Calculated properties

1. hexagonal MgMnAs (space group P-62m): r2SCAN net magnetic moment μ 0.0 Bohr magnetons per atom
2. DyPtAl (space group P-62m): PBE enthalpy of formation -1.1 eV atom⁻¹
3. trigonal Na₂PdBr₆ (space group P-31m): r²SCAN+rVV10 ρ 4.27 g/cm³, cohesive energy 2.58 eV atom⁻¹
4. monoclinic CrS (space group C2/c): HSE06 calculated smallest direct band-gap energy Eg,dir 2.11 eV, ρ 4.01 g/cm³; vs experiment: density = 4.09 g/cm³ (monoclinic, theoretical density)
5. tetragonal RhIrO₄ (space group P-42₁m): r2SCAN enthalpy of formation -1.0 eV atom⁻¹
6. monoclinic WO₂: r²SCAN+U current spin polarization along the optimal direction 0.0 %, maximum altermagnetic spin splitting 0.00 eV, avg. altermagnetic splitting ΔE_avg 0.000 eV, energy by which the lowest altermagnetic ordering is favored over its best non-AM competitor -218.7 meV per magnetic atom
7. LiBa2AlGe2 (space group P-4m2): PBE volume per atom 27 Å^3/atom
8. tetragonal PdCuAu₂ (space group P4/nmm): r2SCAN volume per atom 16 Å^3/atom
9. tetragonal LiZr₂Tl (space group P4/mmm): r2SCAN volume per atom 21 Å^3/atom
10. triclinic MgF₂·5H₂O (space group P-1): r²SCAN+D3 ρ 1.71 g/cm³, formation energy with respect to competing phases 27 meV/atom
11. orthorhombic BeSiN₂: DD-r²SCANH smallest vertical gap relative to the band gap Eg, both from DD-r2SCANH 0.17 eV
12. triclinic C₇H₈S₂ (space group P1): r²SCAN+D4 net magnetic moment μ 0.0 Bohr magnetons per atom
13. monoclinic Ra₃BaSi₂O₄ (space group P2₁/m): r2SCAN calculated band gap 0.9 eV
14. monoclinic CrTi₂O₅ (space group Cc): r²SCAN+U largest site-resolved magnetic moment 2.43 μ_B, net magnetization 0.00 T, energy change from FM to the most stable non-FM ordering -11 meV per magnetic atom
15. rhombohedral KCaF₃ (space group R3c): r²SCAN0 calculated smallest direct band-gap energy Eg,dir 10.11 eV, ρ 2.73 g/cm³, formation energy with respect to competing phases 11 meV/atom; vs experiment: KCaF3 (Pnma): band gap = 10.86 eV, density = 2.67 g/cm³ (single crystal, laser host, lightly Yb-doped)
16. tetragonal CaMn₂PN₄ (space group I-42m): r2SCAN enthalpy of formation -0.9 eV atom⁻¹
17. rhombohedral Cs₃Au₃P₂ (space group R-3m): r²SCAN+rVV10 net magnetic moment μ 0.0 Bohr magnetons per atom
18. orthorhombic CrBO₃ (space group Pnma): r²SCAN+U enthalpy of formation -2.5 eV atom⁻¹
19. trigonal Ag₃Co(CN)₆ (space group P-31m): r2SCAN ρ 3.14 g/cm³, formation energy with respect to competing phases 370 meV/atom, cohesive energy 5.12 eV atom⁻¹
20. monoclinic ScVO₄ (space group P2/c): r2SCAN ρ 4.34 g/cm³, cohesive energy 6.43 eV atom⁻¹; vs experiment: ScVO4 (I41/amd): density = 3600 kg/m³
21. LaTiGe (space group P4/nmm): r2SCAN volume per atom 24 Å^3/atom
22. Rb2O3(ClO4) (space group P21/m): r2SCAN (remark: the magnetic order is undecided) net magnetic moment μ 0.0 Bohr magnetons per atom
23. Ca3GeN (space group Pm-3m): r²SCAN+rVV10 enthalpy of formation -0.9 eV atom⁻¹
24. tetragonal ScCrO₄ (space group I4₁/a): r2SCAN net magnetic moment μ 0.2 Bohr magnetons per atom